DFT results

Task: estimate the PBE result for Ba₂Pt(100) in Pnnm, No. 58.
Answer: γ_surf 0.50 J/m²

Task: estimate the r²SCAN result for NaCl-type ZrAs(100).
Answer: γ_surf 0.66 J/m²

Q: What does r2SCAN+rVV10 give for the (20-21) surface of Mg2I3 in P-31m (remark: perhaps lowered by a distortion)?
A: The γ_surf is 0.10 J/m².

Task: estimate the r²SCAN result for LaMg₂Ge₂(110) in P4/mmm, No. 123.
Answer: γ_surf 1.00 J/m²

Task: estimate the r²SCAN result for LiBi₂Te₄(101̄4) in R3̄m, No. 166.
Answer: γ_surf 0.15 J/m²

Q: What does r²SCAN give for MoAl₁₂(211) in Im3̄, No. 204?
A: The γ_surf is 1.29 J/m².

Q: What does r2SCAN+rVV10 give for CaBeGe(001) in P4/nmm, No. 129?
A: The γ_surf is 0.57 J/m².

Q: What does r2SCAN+rVV10 give for K₂CaRuH₆(100) in Fm3̄m, No. 225?
A: The γ_surf is 0.75 J/m².

Q: What does PBE give for BaZnSi(101̄1) in P6₃/mmc, No. 194?
A: The γ_surf is 0.67 J/m².

Task: estimate the r²SCAN result for ThPt₂(112) in I4/mmm, No. 139.
Answer: γ_surf 1.40 J/m²

Q: What does PBE give for the (111) surface of Cu2ZrSi in Fm-3m?
A: The γ_surf is 0.76 J/m².

Q: What does PBE give for LaAl₃Ge(114) in I4mm, No. 107?
A: The γ_surf is 0.76 J/m².